orthorhombic LaYRh4Si4 (space group Cmmm, no. 65), Si-site Ni (site 1 of 2), substitution level 1/12 / PBEsol / density of states within about 0.4 eV of the Fermi energy 0.487 states/eV per atom
hexagonal Ni6CuIn5 (space group P-6m2, no. 187) / PBEsol / density of states within about 0.4 eV of the Fermi energy 0.582 states/eV per atom
monoclinic Ta2ReS5Se (space group Cm, no. 8), neutral S-on-Se antisite, 36-site supercell / r²SCAN+D3(BJ) / density of states within about 0.4 eV of the Fermi energy 0.382 states/eV per atom
tetragonal ordered Hf0.5Ti2.5ZrO (space group I4/mmm, no. 139) / HSE06 / density of states within about 0.4 eV of the Fermi energy 0.539 states/eV per atom
orthorhombic SrAuAg (space group Pnma, no. 62) / optB88-vdW (remark: doubtful) / density of states within about 0.4 eV of the Fermi energy 0.367 states/eV per atom
AlB2-type TiB2 (space group P6/mmm), Ca substituting for Ti, 1 in 8 / HSEsol / density of states within about 0.4 eV of the Fermi energy 0.138 states/eV per atom
tetragonal Zr2RhPt3Si4 (space group P-4m2, no. 115), neutral missing Si atom (site 3 of 3), 40-site supercell / r²SCAN+SOC / density of states within about 0.4 eV of the Fermi energy 0.327 states/eV per atom
trigonal Zn2Au10Ga9Sb9 (space group P31m, no. 157), near pair / r2SCAN / density of states within about 0.4 eV of the Fermi energy 0.344 states/eV per atom
Ba3Cu4P4 (space group P-3m1), neutral P vacancy (4-fold site), 33-atom cell / HSEsol / density of states within about 0.4 eV of the Fermi energy 0.179 states/eV per atom
Cu2BiO4 (space group I41/a) / LDA / density of states within about 0.4 eV of the Fermi energy 0.477 states/eV per atom / maximum local spin moment 0.000 μ_B
tetragonal In2Au4SbBi (space group I4/mmm, no. 139) / HSE06 / density of states within about 0.4 eV of the Fermi energy 0.337 states/eV per atom
cubic La6Al2NO (space group Fm-3m, no. 225) / LDA / density of states within about 0.4 eV of the Fermi energy 0.530 states/eV per atom
Pt7Ag5 (space group Pmm2), neutral Pt-on-Ag antisite (next to 5 Ag and 7 Pt), 36-atom cell / vdW-DF / density of states within about 0.4 eV of the Fermi energy 0.805 states/eV per atom
CsCl-type RuSi (space group Pm-3m, no. 221), Ru-site Ca, substitution level 1/16 / LDA / density of states within about 0.4 eV of the Fermi energy 0.263 states/eV per atom
rhombohedral Y4Pd2Ag (space group R-3m, no. 166) / HISS / density of states within about 0.4 eV of the Fermi energy 0.597 states/eV per atom
triclinic ordered Ti0.5Zr0.5Se0.5Te1.5 (space group P1, no. 1) / rVV10 / density of states within about 0.4 eV of the Fermi energy 0.434 states/eV per atom